Calculated properties

When Fe₆CN [R3̄, rhombohedral] is calculated with r2SCAN, the N_3d(EF) of Fe in states/(eV·Fe atom) is 0.73, the N_2p(EF) of C in states/(eV·C atom) is 0.23 and the N_2p(EF) of N in states/(eV·N atom) is 0.28.
We ran HSE06 on PbInSe₂Br [P2₁/m, monoclinic] and found that its calculated bandgap energy is 1.79 eV.